Calculated properties

formula & space group & system & method & remark & result \\
\hline
BaPdSn3 & I4mm & (100) surface, 9.8 Å film & HSE06 & - & calculated band gap 0.00 eV \\
CaF2-type nickel disilicide & - & rhodium-on-silicon substitution, 1 in every 32 substituted & r2SCAN & doubtful & substitution energy -1.43 eV \\